Formula  Symmetry  Functional  589 nm index of refraction with vibration direction nearly normal to (001)  Refractive index at 589 nm for light polarized along b  Refractive index at 589 nm for light polarized at 8° to a
ThFeCl$_6$  C2/c  r2SCAN+U+rVV10 shifted to the HSE06 gap  1.82  1.87  1.88